{"compound": "Pd(111) on PbWO4(101) (scheelite structure)", "method": "r2SCAN+rVV10", "equilibrium interfacial distance d_0 [angstrom]": 2.14}
{"compound": "tantalum (110) on top of barium tritelluride (100)", "method": "r2SCAN+rVV10", "remark": "this method failed a lab check: work of separation", "work of separation W_sep [J m⁻²]": 2.73}